DFT results

crystal	system	functional	remark	segregation energy relative to a substitutional site in bulk Al$_3$Sc (negative = favorable segregation) [eV]
Al substituting for Sc at the Σ3 (112)[1-10] symmetric tilt grain boundary in L12 Al3Sc	substituting for Sc on the boundary plane, one antisite atom per 1.64 nm²	DFT-r2SCAN	not checked against measurements	-1.23